Within DFT (r2SCAN), Sc2Se3 (space group C2/c) is found to have a bulk modulus of 55 GPa.

Ba6Sn2NF (space group Fm-3m) was studied in r²SCAN+rVV10, where its electrons per atom (filled shells, Ba 5p) equals 6.0, its band centre from the Fermi level (filled shells, Ba 5p) equals -14.24 eV, its electrons per atom (filled shells, Sn 5s) equals 1.7, its band centre from the Fermi level (filled shells, Sn 5s) equals -6.44 eV, its electrons per atom (filled shells, Sn 5p) equals 4.2 and its band centre from the Fermi level (filled shells, Sn 5p) equals -1.11 eV.